Calculated properties

- monoclinic indium gallium aluminum antimonide InGaAl₂Sb₄ [Pm, monoclinic]: DFT (PBEsol) (remark: doubtful: the gap is so narrow that the bands may be crossed or inverted) theoretical smallest valence-to-conduction band gap at the same k-point 0.028 eV